DFT results

PBEsol on HSE06 geometries predicts that P(Si) in hafnium orthosilicate (space group No. 141) (q = -2, S = 1/2, approximately C1 symmetry) (remark: this charge is never the stable one) has a sum of Hf atomic spin populations of 0.09 electrons, a sum of O atomic spin populations of 0.40 electrons, a sum of P atomic spin populations of 0.46 electrons and a sum of Si atomic spin populations of 0.05 electrons.
r²SCAN+rVV10 predicts that the etch step (*O)3SiH + HCl(g) → (*O)2SiHCl + *OH (HCl breaking the Si-O back bond) on α-cristobalite SiO2(101) with 4.9 Si-H per nm² (simulation cell of 1.63 nm²) (remark: so low a frequency is only rough) has a transition-state imaginary frequency ν‡ (lower limit) of 73 cm-1.
HSE06 gives interstitial H in zinc-blende AlAs (space group F-43m) (charge +1) a minimum hydrogen–arsenic separation r_min of 1.54 Å, a minimum hydrogen–aluminum separation r_min of 1.84 Å, a distance from H to each of its 2nd to 3rd closest Al neighbors of 3.15 Å, an interatomic distance r(H–Al) to the 4th closest Al atom of 3.18 Å, a H–As distance to the 2nd nearest As atom of 3.20 Å and a d(H–As) for the 3rd–4th nearest As atoms of 3.24 Å.
transition-state theory on optB88-vdW//r²SCAN+rVV10 predicts that (dimethylamino)dimethyl(3,3,3-trifluoropropyl)silane adsorbed on clean ruthenium (0001) surface (A = 1.01 nm² per cell) (remark: not checked against measurements) has an Arrhenius activation energy of molecular desorption at 250 °C of 1.33 eV, a log10[k_des,mol (s⁻¹)] at 150 °C of 4.1, a log10[k_des,mol (s⁻¹)] at 250 °C of 7.1, a log10[k_des,mol (s⁻¹)] at 350 °C of 9.2 and a log10[k_des,mol (s⁻¹)] at 450 °C of 10.6.